Calculated properties

[GGA-PBEsol] Na6SbBi (P-6m2): C44 = 8.04 GPa
[WC] hafnium niobium nitride Hf5NbN6 (P-3m1), -1% biaxial strain in the (0001) plane: electronic DOS in a window of about ±0.4 eV centered on the Fermi energy = 0.313 states/eV per atom
[SevenNet-l3i5 (machine-learned potential)] intermetallic MnCoNi2 (Pmmm), -1% uniaxial strain along [100]: strain energy per atom = 0.790 meV atom⁻¹, longitudinal stress in uniaxial tension (+) or compression (−) = -2.285 GPa
[GGA-PBE] Rb6TlAlO6 (Cm): electron band mass = 0.50 m₀
[PET-OMat-S (machine-learned potential)] L12 Pd3Fe (Pm-3m), +2.4% biaxial strain in the (001) plane, other dimensions held: strain energy per atom = 17.51 meV atom⁻¹, average in-plane stress (tensile positive) = 7.525 GPa
[PET-MAD-S 1.6 (machine-learned potential)] GaB3N2P2 (Amm2) (remark: without LO-TO splitting): ω_max(Γ) = 899 cm-1
[SevenNet-l3i5 (machine-learned potential)] HfSi3O8 (C2), at 9 GPa: volume = 9.6 A^3/atom
[GGA-PBE] indium gallium nitride InGa5N6 (Cm), +2% biaxial strain in the (001) plane, other dimensions held: avg. NN distance rNN = 2.001 Å, shortest bond length from N to its first coordination sphere = 1.956 Å, longest N bond length in the first coordination shell = 2.176 Å
[GGA-PBEsol] indium aluminum oxide InAlO3 (R3c): calculated E_gap = 2.42 eV
[r²SCAN+rVV10] beta-thallium: K0 = 36 GPa [measured: Tl (P63/mmc): bulk modulus = 35.9 GPa (298 K, isothermal)]
[GGA-PBE] gallium aluminum chloride GaAl2Cl9 (P-3m1): ΔEf = -1.08 eV/atom
[r2SCAN meta-GGA] Ti2SnO6 (C222): ΔEf = -2.61 eV/atom
[GGA-PBE] tungsten dioxide (P21/c): minimum optical phonon frequency ω_min at the Γ point (imaginary modes negative) = 71.79 cm-1
[GGA-PBEsol] Na2Zn2O3 (P43212), +2% biaxial strain in the (100) plane, other dimensions held: electron band mass = 0.23 m₀
[HSE06@PBE] B4SbP3 (P-43m), +3% biaxial strain in the (110) plane, other dimensions held: calculated Eg^dir = 1.390 eV
[GGA-PBEsol] lead beryllium tin telluride Pb2BeSn2Te5 (P4mm): volume = 29.1 A^3/atom
[GGA-PBE] intermetallic AuAgPdSn (P3m1), on the lattice of AuCuPdSn: calculated E_gap = 0.00 eV
[DFT-LDA] SrCaTiSnO6 (Pmm2): theoretical density = 5.302 g/cm^3, avg. NN distance rNN = 2.023 Å, cell length a = 5.503 Å, b = 5.521 Å, lattice parameter c = 4.023 Å, mean distance between the calcium site and the 12 closest atoms = 2.807 Å
[rev-vdW-DF2] ordered Sn0.5Ge0.5Se (Pmc21), +1% biaxial strain in the (001) plane: cell length a = 4.073 Å, b = 4.490 Å, lattice parameter c = 11.29 Å, theoretical density = 5.620 g/cm^3, avg. NN distance rNN = 2.640 Å, shortest bond length from Sn to its first coordination sphere = 2.808 Å
[GGA-PBEsol] Ge2Sb2Se2Te3 (Cm), +1% uniaxial strain along [100] (remark: doubtful: the gap is so narrow that the bands may be crossed or inverted): calculated Eg^dir = 0.169 eV
[GGA-PBE] indium gallium arsenide In6GaAs7 (R3m), +1% biaxial strain in the (0001) plane: volume = 29.2 A^3/atom
[r2SCAN meta-GGA] hcp Re (P63/mmc), +3% biaxial strain in the (11-20) plane (remark: without LO-TO splitting): ω_max(Γ) = 110 cm-1
[revTPSS] cesium lithium bismuth oxide CsLiBi2O6 (R32) (remark: doubtful: it includes the strain energy of another functional's geometry): ΔEf = -1.00 eV/atom
[GGA-PBEsol] BaPbTi2O6 (P4/mmm): volume = 12.4 A^3/atom
[GGA-PBE] ordered W0.5Mo0.5N (Pmma), -1.2% biaxial strain in the (010) plane: longest Mo bond length in the first coordination shell = 2.186 Å, strain along the (010) plane normal = 0.913 %
[r2SCAN meta-GGA] Rb2Mn2O3F2 (C2/m): calculated band gap on the k-point mesh, which may exceed the true gap (0 if below 0.1 eV) = 0.00 eV
[PET-OMat-S (machine-learned potential)] NaBiTiSnO6 (R3), -3% uniaxial strain along [11-20]: strain energy per atom = 5.989 meV atom⁻¹, longitudinal stress in uniaxial tension (+) or compression (−) = -4.809 GPa
[HSE06@PBE] ordered Si0.5Ge0.5 (R-3m), +1.5% uniaxial strain along [0001]: calculated E_gap = 0.87 eV [measured: Si0.5Ge0.5 (alloy, amorphous): optical gap = 1.43 eV (film, hydrogenated a-Si,Ge:H, about 50 at.% Ge, magnetron sputtered, Tauc plot)]
[r2SCAN meta-GGA] WTiS4 (Imma), at 10 GPa: cell length a = 6.423 Å, b = 6.713 Å, lattice parameter c = 9.246 Å, theoretical density = 5.997 g/cm^3, avg. NN distance rNN = 2.380 Å, shortest bond length from S to its first coordination sphere = 2.379 Å
[GGA-PBE] manganese tin nitride MnSnN2 (C2/m), +2.4% biaxial strain in the (010) plane: cell length a = 5.676 Å, b = 3.192 Å, lattice parameter c = 5.748 Å, theoretical density = 6.797 g/cm^3, avg. NN distance rNN = 2.282 Å, shortest bond length from N to its first coordination sphere = 2.261 Å
[LAK] intermetallic Cr3NiPb4 (P-3m1): electronic DOS in a window of about ±0.2 eV centered on the Fermi energy = 0.594 states/eV per atom, spin polarisation in the vicinity of the Fermi level = -10.29 %, maximum atom-resolved spin moment = 3.846 μ_B
[GGA-PBEsol] TlInNP (R3m): minimum optical phonon frequency ω_min at the Γ point (imaginary modes negative) = 41.12 cm-1